DFT results

Formula  Space group  System  Functional  Formation energy per atom [eV per atom]
MgTa₂Mn  Fm-3m  no spin  r²SCAN  0.4